Calculated properties

* TiAg [P4/mmm, no. 123]: rev-vdW-DF2 density of states within about 0.2 eV of the Fermi energy 1.279 states/eV per atom, mean Fermi velocity ⟨v$_F$⟩ 3.582 10⁵ m/s
* ordered Ga$_{0.25}$Al$_{0.75}$Sb [Cm, no. 8]: PET-OMAD-S (machine-learned potential) modulus of rigidity (Hill average) 26.39 GPa, Young's modulus E in the Hill approximation 67.36 GPa, Poisson's ratio (Voigt–Reuss–Hill average) 0.276, Vickers hardness (empirical model) 3.985 GPa, aggregate compressional wave velocity V$_P$ 4.322 km s⁻¹, transverse elastic wave velocity in the polycrystal 2.404 km s⁻¹
* alpha-trigermanium tetranitride, (11-20) plane strained biaxially by +2.4%: DFT-LDA atomic volume 12.4 Å³ per atom
* Y2PtCu [P4/mmm]: HSE06 hybrid DFT atomic volume 21.1 Å³ per atom
* Cr2Ni [Fmmm]: r2SCAN meta-GGA minimum optical phonon frequency ω$_{min}$ at the Γ point (imaginary modes negative) 93.89 cm^-1
* Ga3Al2P3As2 [R3m]: PET-OMAD-S (machine-learned potential) C44 36.62 GPa, Poisson's ratio (Voigt–Reuss–Hill average) 0.266, Vickers hardness (empirical model) 6.225 GPa, aggregate compressional wave velocity V$_P$ 5.714 km s⁻¹, transverse elastic wave velocity in the polycrystal 3.228 km s⁻¹, Debye temperature from elastic constants 386.0 K
* SnGeSiN$_4$ [Imma, no. 74]: PET-OMat-S (machine-learned potential) formation energy per atom -0.10 eV atom⁻¹
* Sc2TiRuAl2 [I4mm]: vdW-DF-cx (remark: doubtful: it includes the strain energy of another functional's geometry) energy of mixing ΔE$_{mix}$ (reference states: Sc$_3$RuAl$_2$ and Ti$_3$RuAl$_2$, both in space group P4/mmm) 5.768 meV atom⁻¹
* FeIn$_2$ [Fmmm, no. 69]: DFT-LDA (remark: not the ground state) density of states within about 0.4 eV of the Fermi energy 0.720 states/eV per atom, maximum spin magnetic moment on a single atom 2.100 Bohr magnetons
* Rb$_2$In$_2$PbSn [P4mm, no. 99]: HSE06 hybrid DFT K$_0$ 17 GPa
* Ag$_2$AlBSe$_4$ [I-4, no. 82]: PET-OMAD-S (machine-learned potential) K$_0$ 69 GPa
* Mg$_2$In$_2$IBr$_3$Cl$_2$ [Fmmm, no. 69]: HSE06 hybrid DFT average distance d$_{avg}$ from I to the 2 nearest atoms 2.939 Å
* Zr$_2$NbVN$_4$ [P3m1, no. 156]: HISS (remark: doubtful: the average over energy may be far from the value at the Fermi level itself, and can even change the other way) density of states within about 0.2 eV of the Fermi energy 0.188 states/eV per atom
* PbNi2Sn2O7 [I4/mmm], on the lattice of BaNi2Sn2O7: HSE06 hybrid DFT magnetic moment per atom 0.33 Bohr magnetons per atom
* In$_5$NAs$_4$ [R3m, no. 160]: HSE06 hybrid DFT density of states within about 0.2 eV of the Fermi energy 0.046 states/eV per atom
* SrCuGe [P6$_3$/mmc, no. 194], +1.6% (11-20) biaxial strain, out-of-plane dimension fixed: DFT (PBEsol) minimum optical phonon frequency ω$_{min}$ at the Γ point (imaginary modes negative) 63.97 cm^-1